Computed values

[DFT (r2SCAN)] ScTe (scandium telluride) (P63/mmc), Au(Sc), 1 out of 16: lattice parameter along the a axis = 4.158 Å, lattice parameter c = 13.73 Å, ⟨dNN⟩ (dopant site, 6-fold coordination) = 2.963 Å, per-atom volume change ΔV/V0 = 1.166 %
[hybrid DFT (HSE06)] ZnIr2Sn2 intermetallic (P-3m1), (0001) facet, 11.0 Å thick: calculated band gap = 0.0 eV
[rVV10] Hf3Zr2S6Te4 (Cm), isolated sheet, 2L: mean nearest-neighbor separation = 2.647 Å, height difference Δz between the highest and lowest atoms = 10.32 Å, average spacing between adjacent layers = 6.401 Å
[mBEEF] Mg3CdZn2O6 (magnesium cadmium zinc oxide) (Pmm2), Hg(Zn) (site 1 of 2), 1 out of 8 (remark: doubtful: it includes the strain energy of another functional's geometry): energy of substitution = 2.9 eV
[hybrid DFT (HSE06)] Hg3SeTe2 (Imm2), Zn(Hg) (next to 2 Se and 2 Te), 1 out of 15 (remark: doubtful: it includes the strain energy of another functional's geometry): energy of substitution = -0.7 eV
[DFT (r2SCAN)] Zr3Co2Cu3 (P-62m), (10-10) surface, 11.3 Å film: γ_surf = 2.2 J/m²
[hybrid DFT (HSE06)] Ag9Cu3Sn4 intermetallic (Pm), Pb(Sn) (site 4 of 4), 1 out of 8 (remark: doubtful): electronic DOS in a window of about ±0.4 eV centered on the Fermi energy = 0.248 states/eV per atom
[HSEsol] Rh2In3 intermetallic (P-3m1), (0001) facet, 21.9 Å thick (remark: doubtful: it includes the strain energy of another functional's geometry): γ_surf = 1.1 J/m²
[DFT (r2SCAN)] AgSn intermetallic (I4/m), (100) facet, 5.3 Å thick: γ_surf = 0.5 J/m²
[SevenNet-l3i5 (machine-learned potential)] Ta2Nb2Ru (I4/mmm) (remark: without LO-TO splitting): top zone-centre optical mode = 190 cm⁻¹
[r2SCAN+rVV10] Al8C3N4 (R-3m), Li substituting for Al (next to 1 C and 3 N), 1 in 24: electronic DOS in a window of about ±0.4 eV centered on the Fermi energy = 0.135 states/eV per atom
[DFT-PBEsol] LaPt2Zn4 (P42/mnm), neutral Pt-on-Zn antisite, 28-atom cell: electronic DOS in a window of about ±0.4 eV centered on the Fermi energy = 0.390 states/eV per atom
[DFT-PBEsol] SrMg6Al2 intermetallic (P4/mmm), V(Al)⁰, 72 atoms per supercell, pure elements as reference: formation enthalpy = 0.6 eV
[HISS] RhCu3Ga3 intermetallic (P63/m), (0001) facet, 4.1 Å thick (remark: doubtful: it includes the strain energy of another functional's geometry): γ_surf = 1.2 J/m²
[DFT (r2SCAN)] Rh2Si (rhodium silicide) (Pnma), Al(Si), 1 out of 8: energy of substitution = 0.2 eV
[MACE-MPA-0 (machine-learned potential)] WRh4Pt4 (I4/mmm): wavenumber of the lowest-lying optical phonon at the Brillouin zone centre (negative if imaginary) = 91.78 cm⁻¹
[DFT-PBEsol] NiAs-type AlAs, Zn(Al), 1 out of 18: energy of substitution = 0.8 eV
[rev-vdW-DF2] RuPt2 intermetallic (I4/mmm), (001) facet, 17.5 Å thick: electronic DOS in a window of about ±0.2 eV centered on the Fermi energy = 1.360 states/eV per atom
[DFT-PBEsol] Rh2PtNi (P4/mmm): electronic DOS in a window of about ±0.4 eV centered on the Fermi energy = 1.441 states/eV per atom, spin polarization P close to the Fermi level = -18.38 %, largest local magnetic moment (spin contribution) = 0.818 μ_B
[DFT (r2SCAN)] Hf6GaBi2 intermetallic (P-62m), V(Hf)⁰ (12-fold site), 27-atom simulation cell: average outward relaxation of the first-neighbor shell around the defect = -0.054 Å, largest atomic shift in the host crystal = 0.494 Å
[DFT (r2SCAN)] CaFeSn3 intermetallic (I4mm), (100) facet, 9.4 Å thick (remark: doubtful: the cells may differ in a second way, such as a distortion that only some of them made, so their differences needn't come from the stated change): largest local magnetic moment (spin contribution) = 2.431 μ_B
[MACE-MPA-0 (machine-learned potential)] Hf2ZrCo4Si4 (hafnium zirconium cobalt silicide) (Immm), Si(Co)⁰, 33 atoms per supercell, pure elements as reference: formation enthalpy = 0.8 eV
[hybrid DFT (HSE06)] SnGeSi4 (P3m1), V(Si)⁰ (site 7 of 8), 36-atom simulation cell: electronic DOS in a window of about ±0.4 eV centered on the Fermi energy = 0.108 states/eV per atom
[DFT-PBEsol] AlSb (aluminum antimonide) (P42/mnm), (100) facet, 7.5 Å thick: ionization potential = 4.7 eV [experiment: AlSb (F-43m): ionisation energy = 5.2 eV]
[BEEF-vdW] Pt2NiIn4 intermetallic (R-3m): electronic DOS in a window of about ±0.2 eV centered on the Fermi energy = 0.517 states/eV per atom
[DFT (r2SCAN)] Ba3IrO6 (barium iridium oxide) (C2/m) (remark: not the ground state): cell volume per atom = 17 Å³/atom
[SevenNet-l3i5+D3(BJ) (machine-learned potential)] CsIF (I4/mmm): cell volume per atom = 34 Å³/atom
[DFT-PBEsol] GaAl2B2N5 (Imm2): cell volume per atom = 9 Å³/atom
[HSE06+D3] PtSSe (R-3m), isolated sheet, 1 layer thick: cleavage energy = 0.3 J/m²
[DFT-PBEsol] MoPt2SiGe2 (Pmc21): bulk modulus K = 193 GPa
[DFT (LDA)] RbKPdC2 (rubidium potassium palladium carbide) (P3m1), B(C) (site 2 of 2), 1 out of 12 (remark: doubtful): calculated largest energy gap near the Fermi level = 1.183 eV
[DFT (r2SCAN)] Sc3Ga3Al2N8 (scandium gallium aluminum nitride) (P-4), Ga(Sc)⁰ (site 2 of 2), 32-atom simulation cell: average outward relaxation of the first-neighbor shell around the defect = -0.087 Å, largest atomic shift in the host crystal = 0.093 Å